Calculated properties

CCCHCHCCHO(ads) → CCCHCHCCO(ads) + H(ads) on the Mo(111) surface was studied in harmonic transition-state theory on r2SCAN+rVV10//rev-vdW-DF2 (remark: the same calculation in rev-vdW-DF2 missed its lab check on barriers), where its log10 of the forward rate constant in s⁻¹ (200 °C) equals 11.1, its log10 of the forward rate constant in s⁻¹ (300 °C) equals 11.5, its log10 of the forward rate constant in s⁻¹ (400 °C) equals 11.8 and its log10 of the backward rate constant in s⁻¹ (300 °C, per site at unit coverages) equals 4.3.
Within harmonic transition-state theory on rev-vdW-DF2, CH3C(O)CHCHCHC(ads) → CH2C(O)CHCHCHC(ads) + H(ads) on the Rh(211) surface (remark: this method missed its lab check on barriers) is found to have a log10 of the forward rate constant in s⁻¹ (200 °C) of 7.0, a log10 of the forward rate constant in s⁻¹ (300 °C) of 8.0, a log10 of the forward rate constant in s⁻¹ (400 °C) of 8.7 and a log10 of the backward rate constant in s⁻¹ (300 °C, per site at unit coverages) of 7.5.
the reaction Si3H8* → SiH3SiH2SiH2* + H* on Si/Ti-terminated C54-TiSi2(131) (axes a < b < c) was studied in harmonic transition-state theory on r2SCAN+rVV10//rev-vdW-DF2 (remark: the same calculation in rev-vdW-DF2 missed its lab check on barriers; it probably has a faster way to split), where its log10 of the forward rate constant in s⁻¹ (200 °C) equals 11.2, its log10 of the forward rate constant in s⁻¹ (300 °C) equals 11.7, its log10 of the forward rate constant in s⁻¹ (400 °C) equals 12.0 and its log10 of the reaction probability per collision from the gas (300 °C) equals 0.0.
Within harmonic transition-state theory on rev-vdW-DF2, CH3N(C)CH2C(CH2)O(ads) → CH3N(C)CH2C(CH)O(ads) + H(ads) on the Ni(111) surface (remark: this method missed its lab check on barriers) is found to have a log10 of the forward rate constant in s⁻¹ (200 °C) of 7.8, a log10 of the forward rate constant in s⁻¹ (300 °C) of 8.7, a log10 of the forward rate constant in s⁻¹ (400 °C) of 9.4 and a log10 of the backward rate constant in s⁻¹ (300 °C, per site at unit coverages) of 8.3.
TiHBr3* + H* → TiBr3* + H2* on Al-terminated Al3Ti(110) was studied in harmonic transition-state theory on rev-vdW-DF2 (remark: this method missed its lab check on barriers; the saddle is only one stage's, and another may be higher; DFT didn't follow the whole path), where its log10 of the forward rate constant in s⁻¹ (200 °C, per site at unit coverages) equals 4.1, its log10 of the forward rate constant in s⁻¹ (300 °C, per site at unit coverages) equals 5.8 and its log10 of the forward rate constant in s⁻¹ (400 °C, per site at unit coverages) equals 6.9.
Within harmonic transition-state theory on optB88-vdW//rev-vdW-DF2, the reaction OCHCHCO* → OCCHCO* + H* on Co(0001) (remark: the same calculation in rev-vdW-DF2 missed its lab check on barriers) is found to have a log10 of the forward rate constant in s⁻¹ (200 °C) of 10.8, a log10 of the forward rate constant in s⁻¹ (300 °C) of 11.2, a log10 of the forward rate constant in s⁻¹ (400 °C) of 11.5, a log10 of the backward rate constant in s⁻¹ (300 °C, per site at unit coverages) of 8.4 and a log10 of the reaction probability per collision from the gas (300 °C) of 0.0.
Within harmonic transition-state theory on optB88-vdW//rev-vdW-DF2, IrF2(ads) → IrF(ads) + F(ads) on IrAl(110) with mixed Al/Ir termination (remark: the same calculation in rev-vdW-DF2 missed its lab check on barriers; the surface itself rearranges) is found to have a log10 of the forward rate constant in s⁻¹ (200 °C) of 8.8, a log10 of the forward rate constant in s⁻¹ (300 °C) of 9.5, a log10 of the forward rate constant in s⁻¹ (400 °C) of 10.1 and a log10 of the backward rate constant in s⁻¹ (300 °C, per site at unit coverages) of 4.0.
the reaction TaI* + H* → Ta* + HI* on N-terminated ε-TaN(10-11) was studied in harmonic transition-state theory on rev-vdW-DF2 (remark: this method missed its lab check on barriers; no saddle, and the path may rise further), where its log10 of the forward rate constant in s⁻¹ (200 °C, per site at unit coverages) equals -22.4, its log10 of the forward rate constant in s⁻¹ (300 °C, per site at unit coverages) equals -16.0, its log10 of the forward rate constant in s⁻¹ (400 °C, per site at unit coverages) equals -11.5 and its log10 of the backward rate constant in s⁻¹ (300 °C, per site at unit coverages) equals 7.4.